At the AM05 level, KBeSb (space group P-6m2) shows a lowest zone-center optical phonon frequency (negative if imaginary) of 89.98 cm^-1.